Relaxed structures from a DFT study of Al on Si's site at the perfect screw dislocation in SiC (F-43m)

They can include metastable forms and reference structures, such as a clean host or a free molecule. Learned potentials proposed many of the starting structures, and made any amorphous part.

The defect in the dipole's cell (AlC288Si287, charge -1), relaxed in r2SCAN:
576
Lattice="16.3671 -15.1168 1.5399 15.8743 15.1168 -1.5401 0 0 12.3218" pbc="T T T"
Si 23.152 7.872 -0.75
C 10.642 7.188 -0.562
C 21.358 7.282 -0.596
Si 10.643 5.306 -0.514
Si 12.422 7.832 -0.459
Si 19.55 10.427 -0.461
C 14.236 4.709 -0.378
C 19.581 4.76 -0.441
Si 16.012 5.357 -0.375
C 16 7.245 -0.408
Si 17.78 7.891 -0.44
C 12.419 9.716 -0.429
C 17.77 9.781 -0.398
Si 14.191 10.367 -0.362
Si 14.265 2.822 -0.269
C 14.173 12.252 -0.251
Si 15.934 12.911 -0.222
C 10.922 -0.391 0.05
Si 31.339 0.307 0.018
C 15.881 14.797 -0.029
Si 4.422 0.371 0.068
C 19.771 -2.808 0.314
Si 10.876 -2.279 0.297
C 4.374 2.251 0.298
Si 27.679 2.781 0.322
Si 21.549 -2.146 0.375
C 25.905 2.125 0.409
C 9.127 -2.988 0.523
Si 6.147 2.871 0.505
Si 9.094 -4.817 0.601
C 6.143 4.756 0.585
C 23.4 -5.344 0.674
Si 24.062 5.349 0.693
C 24.065 7.24 0.736
C 7.283 -5.359 0.839
Si 7.938 5.341 0.819
C 7.943 7.228 0.776
Si 25.185 -4.734 0.918
C 22.256 4.798 0.909
Si 9.737 7.829 0.933
C 25.165 -2.815 0.999
Si 22.271 2.929 0.995
Si 20.464 7.908 0.985
C 20.459 9.801 1.033
Si 5.421 -2.135 1.143
C 8.27 -0.46 1.122
C 9.805 2.145 1.078
C 11.553 4.684 1.071
Si 13.332 5.327 1.136
Si 18.688 5.381 1.109
C 13.322 7.214 1.099
C 18.679 7.272 1.083
Si 15.1 7.861 1.133
Si 11.515 10.347 1.096
C 3.649 -2.797 1.2
Si 26.95 -2.245 1.218
C 20.498 2.248 1.212
Si 11.577 2.796 1.181
C 16.909 4.738 1.174
C 15.09 9.748 1.169
Si 16.864 10.398 1.169
C 15.165 2.195 1.308
Si 16.934 2.849 1.282
C 16.837 12.285 1.283
C 26.849 -0.371 1.456
C 18.744 -0.291 1.53
Si 1.751 0.341 1.548
Si 9.947 0.267 1.463
Si 15.226 0.308 1.512
Si 20.498 0.347 1.467
Si 28.646 0.281 1.545
C 5.318 -0.254 1.576
C 13.472 -0.35 1.558
C 15.41 -12.922 1.747
Si 13.518 -2.235 1.748
Si 17.175 -12.265 1.771
C 17.08 -2.834 1.769
Si 18.849 -2.173 1.788
C 28.6 2.164 1.806
Si 3.474 2.877 1.841
C 17.154 -10.379 1.878
Si 13.573 -9.794 1.915
Si 18.929 -9.732 1.941
Si 15.344 -7.257 1.919
C 15.334 -5.37 1.883
Si 17.11 -4.719 1.883
C 11.754 -2.886 1.853
C 11.793 -10.438 1.979
C 13.566 -7.904 1.954
C 18.925 -7.846 1.968
C 20.705 -5.318 2.02
Si 11.763 -4.771 1.958
Si 8.18 -2.248 2.01
Si 9.984 -7.284 2.121
Si 20.708 -7.204 2.066
C 9.985 -5.404 2.121
C 22.506 -2.792 2.06
Si 6.998 0.446 2.106
C 7.053 2.31 2.098
Si 24.964 2.815 2.103
Si 22.498 -4.686 2.152
C 24.991 4.713 2.157
Si 23.155 7.88 2.331
Si 6.377 -4.694 2.443
C 8.858 4.697 2.433
C 26.106 -5.411 2.474
C 6.385 -2.791 2.538
Al 23.128 0.44 2.496
C 23.183 2.391 2.484
Si 8.86 2.806 2.497
Si 21.366 5.394 2.498
C 10.638 7.204 2.519
C 21.362 7.282 2.491
Si 24.309 -2.235 2.607
C 19.583 4.762 2.641
Si 10.646 5.316 2.566
Si 12.42 7.838 2.621
Si 17.779 7.889 2.641
Si 19.548 10.421 2.619
C 27.874 -2.886 2.742
Si 19.603 2.872 2.748
C 14.232 4.703 2.702
Si 16.01 5.354 2.705
C 15.999 7.242 2.672
C 12.412 9.724 2.65
C 17.769 9.777 2.682
Si 14.187 10.371 2.718
Si 2.727 -2.174 2.806
Si 29.636 -2.233 2.844
C 12.481 2.16 2.784
C 17.83 2.227 2.842
Si 14.257 2.815 2.812
C 14.165 12.258 2.829
Si 15.929 12.913 2.86
C 21.364 -0.295 3.034
C 29.596 -0.348 3.032
Si 12.535 0.279 3.047
Si 17.874 0.338 3.043
C 10.73 -0.374 3.135
C 2.631 -0.291 3.055
C 16.123 -0.32 3.079
Si 26.057 0.258 3.139
Si 31.345 0.309 3.079
Si 4.365 0.361 3.14
C 15.869 14.799 3.055
C 18.076 -12.89 3.289
Si 14.498 -12.301 3.32
C 14.418 -2.864 3.304
Si 16.181 -2.206 3.274
C 14.477 -10.412 3.431
Si 16.252 -9.762 3.427
Si 14.438 -4.749 3.415
C 19.757 -2.815 3.395
Si 10.834 -2.251 3.377
Si 21.525 -2.127 3.443
C 4.372 2.252 3.379
Si 27.692 2.795 3.412
C 19.827 -10.357 3.489
C 16.243 -7.875 3.461
Si 12.67 -7.282 3.512
Si 18.022 -7.227 3.491
C 12.666 -5.397 3.483
C 18.01 -5.343 3.45
Si 19.791 -4.694 3.514
C 24.439 -0.506 3.524
C 25.927 2.147 3.515
Si 10.894 -9.801 3.566
Si 21.607 -9.725 3.63
C 10.893 -7.918 3.615
C 21.606 -7.846 3.64
C 9.045 -2.817 3.6
Si 6.136 2.925 3.595
Si 9.064 -4.742 3.678
C 6.138 4.784 3.673
Si 23.398 -7.246 3.801
C 23.404 -5.367 3.755
Si 24.056 5.339 3.768
C 24.062 7.233 3.815
C 7.279 -5.342 3.922
Si 7.941 5.346 3.902
C 7.944 7.23 3.86
Si 25.217 -4.828 3.999
C 22.258 4.766 4.011
Si 9.739 7.825 4.034
C 25.254 -3.013 4.086
Si 22.277 2.869 4.062
Si 20.459 7.906 4.066
C 20.452 9.794 4.116
Si 5.423 -2.156 4.222
C 9.785 2.118 4.18
C 11.546 4.674 4.151
Si 13.329 5.323 4.216
Si 18.686 5.381 4.189
C 13.32 7.211 4.177
C 18.677 7.269 4.164
Si 15.1 7.861 4.212
C 15.09 9.748 4.247
Si 11.516 10.339 4.19
Si 16.866 10.4 4.248
C 3.649 -2.808 4.279
Si 26.994 -2.278 4.301
C 20.495 2.248 4.291
Si 11.567 2.781 4.268
C 16.907 4.737 4.254
C 15.163 2.194 4.385
Si 16.933 2.849 4.36
C 16.84 12.288 4.36
C 27.059 -0.389 4.548
Si 20.528 0.357 4.517
C 13.469 -0.353 4.607
C 5.259 -0.289 4.633
C 18.76 -0.287 4.623
Si 1.749 0.341 4.639
Si 15.221 0.306 4.575
Si 28.743 0.28 4.63
Si 6.979 0.419 4.623
Si 9.901 0.242 4.721
C 15.411 -12.921 4.823
Si 17.175 -12.266 4.849
Si 13.514 -2.239 4.817
C 11.749 -2.894 4.91
C 17.08 -2.832 4.854
Si 18.849 -2.17 4.867
C 28.623 2.166 4.887
Si 3.473 2.877 4.924
C 17.154 -10.38 4.958
Si 13.576 -9.789 4.998
Si 18.929 -9.734 5.021
C 13.568 -7.901 5.037
C 18.922 -7.85 5.048
Si 15.345 -7.255 5.001
C 15.335 -5.368 4.966
Si 11.761 -4.777 5.026
Si 17.111 -4.718 4.965
C 11.8 -10.43 5.064
Si 20.706 -7.214 5.145
C 20.698 -5.331 5.098
C 22.487 -2.827 5.115
Si 9.981 -7.288 5.182
C 9.981 -5.406 5.17
Si 22.488 -4.708 5.222
C 24.412 -0.494 5.17
C 7.042 2.241 5.156
Si 24.96 2.79 5.169
C 24.969 4.691 5.24
Si 8.174 -2.3 5.267
Si 23.152 7.871 5.411
Si 6.366 -4.708 5.532
Si 24.301 -2.317 5.499
C 8.85 4.689 5.512
C 26.108 -5.419 5.59
C 6.366 -2.819 5.641
C 8.263 -0.47 5.608
C 23.165 2.236 5.584
Si 8.839 2.797 5.576
Si 10.644 5.304 5.648
Si 21.359 5.398 5.569
C 10.643 7.184 5.601
C 21.357 7.28 5.571
C 19.579 4.761 5.721
Si 12.423 7.83 5.703
Si 17.779 7.891 5.721
C 12.421 9.714 5.732
Si 19.55 10.427 5.7
C 27.875 -2.897 5.846
Si 19.599 2.872 5.823
C 14.235 4.708 5.782
Si 16.011 5.357 5.785
C 16 7.245 5.753
C 17.769 9.781 5.763
Si 14.192 10.366 5.799
Si 2.732 -2.168 5.886
Si 29.636 -2.238 5.938
C 12.499 2.164 5.866
C 17.826 2.227 5.922
Si 14.264 2.822 5.891
C 14.175 12.251 5.91
Si 15.935 12.911 5.94
Si 26.032 0.232 6.037
C 29.602 -0.353 6.147
C 2.661 -0.284 6.14
C 21.377 -0.295 6.117
Si 12.617 0.279 6.125
Si 17.863 0.339 6.117
Si 23.103 0.409 6.12
C 15.884 14.797 6.134
C 10.922 -0.391 6.211
C 16.105 -0.319 6.16
Si 31.345 0.307 6.179
Si 4.422 0.371 6.229
C 18.074 -12.889 6.37
Si 14.509 -12.294 6.402
C 14.407 -2.861 6.385
Si 16.174 -2.205 6.354
C 14.483 -10.408 6.511
Si 16.255 -9.759 6.507
C 16.246 -7.873 6.541
C 18.014 -5.341 6.531
Si 14.433 -4.748 6.496
C 19.767 -2.811 6.475
Si 10.876 -2.28 6.458
Si 21.544 -2.157 6.528
C 4.374 2.251 6.459
Si 27.685 2.779 6.482
C 19.828 -10.355 6.571
Si 10.884 -9.807 6.645
Si 12.663 -7.281 6.593
Si 18.024 -7.226 6.571
C 12.656 -5.393 6.565
Si 19.795 -4.696 6.593
C 25.908 2.115 6.571
Si 21.607 -9.717 6.72
C 10.879 -7.912 6.695
C 21.608 -7.838 6.725
C 9.126 -2.989 6.685
Si 6.147 2.87 6.666
C 6.143 4.755 6.746
C 23.402 -5.349 6.835
Si 9.093 -4.817 6.762
Si 24.061 5.343 6.85
Si 23.403 -7.237 6.883
C 7.943 7.227 6.938
C 24.063 7.233 6.897
C 7.283 -5.36 7.001
Si 7.938 5.341 6.98
Si 25.19 -4.75 7.08
Si 22.261 2.918 7.145
C 22.259 4.783 7.076
Si 9.739 7.826 7.096
Si 20.462 7.909 7.146
C 25.174 -2.837 7.162
C 9.805 2.145 7.239
C 11.553 4.683 7.233
C 18.678 7.272 7.244
C 20.458 9.801 7.195
Si 5.421 -2.135 7.304
C 8.27 -0.46 7.283
Si 11.577 2.796 7.343
C 16.908 4.738 7.335
Si 13.332 5.327 7.298
Si 18.686 5.382 7.27
C 13.322 7.213 7.261
Si 15.1 7.861 7.294
C 15.09 9.748 7.331
Si 11.518 10.342 7.259
Si 16.864 10.398 7.33
C 3.649 -2.797 7.361
Si 26.958 -2.255 7.379
C 20.493 2.25 7.37
Si 16.932 2.85 7.443
C 16.837 12.285 7.444
C 15.163 2.195 7.469
C 26.868 -0.378 7.619
Si 9.947 0.267 7.625
Si 20.49 0.358 7.61
C 13.47 -0.35 7.721
C 5.318 -0.254 7.737
C 18.75 -0.292 7.698
Si 1.753 0.341 7.71
Si 15.223 0.308 7.675
Si 28.66 0.278 7.705
C 15.413 -12.921 7.907
Si 17.176 -12.265 7.932
C 17.081 -2.833 7.931
Si 13.517 -2.236 7.91
Si 18.85 -2.174 7.947
C 17.155 -10.378 8.039
C 15.334 -5.37 8.044
Si 17.111 -4.718 8.044
C 11.753 -2.888 8.014
C 28.604 2.162 7.967
Si 3.475 2.878 8.002
C 11.792 -10.441 8.14
Si 13.573 -9.795 8.076
Si 18.93 -9.731 8.102
C 13.565 -7.905 8.115
C 18.925 -7.845 8.129
Si 15.344 -7.256 8.08
Si 11.763 -4.773 8.119
Si 20.709 -7.205 8.227
C 20.706 -5.317 8.18
C 22.508 -2.796 8.216
Si 8.18 -2.248 8.171
Si 9.982 -7.287 8.281
C 9.984 -5.406 8.282
Si 22.499 -4.693 8.311
Si 6.998 0.446 8.267
C 7.053 2.31 8.259
Si 24.98 2.801 8.251
C 24.979 4.696 8.319
Si 23.155 7.879 8.491
C 26.108 -5.415 8.638
Si 6.376 -4.694 8.604
Si 23.122 0.443 8.627
C 23.175 2.309 8.645
C 8.859 4.697 8.594
C 6.385 -2.792 8.699
Si 24.308 -2.254 8.739
Si 8.86 2.806 8.658
Si 10.646 5.316 8.729
Si 21.363 5.393 8.657
C 10.638 7.204 8.682
C 21.361 7.28 8.65
C 19.582 4.762 8.801
C 15.999 7.242 8.833
Si 12.421 7.837 8.783
Si 17.778 7.889 8.802
C 12.413 9.723 8.813
C 17.769 9.777 8.843
Si 19.548 10.422 8.78
C 27.878 -2.891 8.904
C 12.481 2.16 8.946
Si 19.6 2.875 8.91
C 14.231 4.704 8.863
Si 16.009 5.354 8.867
Si 14.188 10.37 8.88
Si 2.727 -2.174 8.968
Si 29.639 -2.236 9.006
C 17.83 2.228 9.003
Si 14.257 2.815 8.973
C 14.165 12.257 8.992
Si 15.929 12.913 9.022
C 29.597 -0.35 9.196
C 2.631 -0.29 9.217
C 16.125 -0.319 9.241
C 21.441 -0.255 9.175
Si 12.533 0.279 9.209
Si 17.875 0.34 9.206
Si 31.346 0.308 9.242
C 15.868 14.799 9.218
C 10.729 -0.375 9.296
Si 26.075 0.263 9.283
Si 4.365 0.362 9.302
C 18.077 -12.889 9.45
Si 16.183 -2.205 9.436
Si 14.501 -12.301 9.481
C 14.419 -2.864 9.466
Si 10.833 -2.251 9.538
C 4.372 2.252 9.54
C 14.478 -10.411 9.591
C 19.828 -10.356 9.65
Si 16.253 -9.76 9.588
C 16.245 -7.872 9.621
C 12.665 -5.399 9.644
C 18.016 -5.336 9.611
Si 14.439 -4.75 9.576
C 19.771 -2.797 9.554
Si 21.547 -2.132 9.612
C 24.401 -0.473 9.594
Si 27.695 2.794 9.573
Si 10.892 -9.809 9.727
Si 12.668 -7.285 9.673
Si 18.025 -7.224 9.652
Si 19.798 -4.688 9.675
C 25.928 2.144 9.671
Si 21.607 -9.724 9.791
C 10.889 -7.924 9.776
C 21.607 -7.844 9.801
Si 9.064 -4.743 9.839
C 9.044 -2.818 9.76
Si 6.136 2.926 9.756
C 6.139 4.785 9.833
C 23.405 -5.363 9.915
Si 24.057 5.341 9.931
Si 23.4 -7.244 9.962
C 7.944 7.233 10.021
C 24.062 7.233 9.974
C 7.278 -5.343 10.082
Si 7.941 5.348 10.063
Si 25.216 -4.817 10.156
C 25.248 -2.993 10.234
Si 22.272 2.872 10.238
C 22.262 4.762 10.16
Si 9.737 7.832 10.194
Si 20.458 7.907 10.225
C 9.785 2.118 10.341
C 11.547 4.674 10.313
C 13.321 7.211 10.339
C 18.677 7.269 10.324
C 20.452 9.794 10.275
C 3.649 -2.807 10.44
Si 5.422 -2.156 10.383
Si 11.567 2.781 10.43
C 16.907 4.737 10.415
Si 13.329 5.323 10.378
Si 18.685 5.381 10.351
Si 15.1 7.861 10.374
C 15.091 9.748 10.409
Si 11.515 10.343 10.351
Si 16.866 10.399 10.409
Si 26.995 -2.278 10.459
C 15.164 2.195 10.546
C 20.496 2.251 10.451
Si 16.933 2.85 10.523
C 16.84 12.288 10.522
C 27.042 -0.392 10.705
Si 15.222 0.306 10.736
Si 20.551 0.368 10.69
C 13.47 -0.353 10.767
C 5.26 -0.289 10.794
C 18.779 -0.283 10.772
Si 1.749 0.341 10.801
Si 28.734 0.278 10.791
Si 6.979 0.419 10.784
Si 9.901 0.242 10.883
C 15.412 -12.922 10.985
Si 17.176 -12.266 11.01
C 17.087 -2.828 11.014
Si 13.514 -2.238 10.978
Si 18.858 -2.165 11.031
C 28.621 2.164 11.048
C 17.155 -10.379 11.118
C 15.337 -5.367 11.127
Si 17.114 -4.715 11.126
C 11.749 -2.894 11.071
Si 3.473 2.878 11.085
C 11.798 -10.432 11.225
Si 13.576 -9.789 11.159
Si 18.93 -9.733 11.182
C 13.568 -7.901 11.198
C 18.924 -7.848 11.209
Si 15.346 -7.254 11.162
Si 11.761 -4.777 11.187
Si 9.981 -7.288 11.343
Si 20.706 -7.211 11.306
C 9.981 -5.407 11.331
C 20.7 -5.326 11.258
C 22.488 -2.821 11.276
C 24.379 -0.467 11.253
C 7.043 2.241 11.317
Si 24.956 2.802 11.338
Si 22.489 -4.705 11.385
Si 8.174 -2.299 11.428
C 24.971 4.7 11.4
Si 24.293 -2.287 11.648
C 26.104 -5.408 11.749
Si 6.366 -4.708 11.692
C 23.165 2.257 11.736
Si 8.839 2.798 11.736
C 8.85 4.691 11.673
Si 21.36 5.4 11.729
C 6.366 -2.819 11.801
C 8.263 -0.469 11.769
C 27.871 -2.894 12.007
Si 2.732 -2.168 12.047
C 12.499 2.164 12.027
Si 19.603 2.871 11.992
Si 29.632 -2.237 12.099
C 17.828 2.227 12.082
Si 25.996 0.245 12.194
C 29.592 -0.352 12.308
C 2.661 -0.284 12.301
C 16.11 -0.318 12.316
C 21.382 -0.288 12.276
Si 12.617 0.279 12.286
Si 17.872 0.339 12.275
Si 23.128 0.422 12.275
C 18.074 -12.889 12.532
C 14.409 -2.86 12.545
Si 16.177 -2.204 12.514
Si 14.507 -12.296 12.563
C 14.482 -10.409 12.672
C 19.828 -10.354 12.731
Si 16.255 -9.759 12.668
C 16.246 -7.873 12.702
Si 18.025 -7.225 12.732
C 12.657 -5.392 12.725
C 18.015 -5.339 12.692
Si 14.434 -4.747 12.656
Si 10.885 -9.803 12.808
Si 12.664 -7.28 12.754
Si 19.797 -4.692 12.756
Si 21.607 -9.716 12.881
C 10.881 -7.91 12.856
C 21.608 -7.836 12.885
Si 23.402 -7.233 13.045
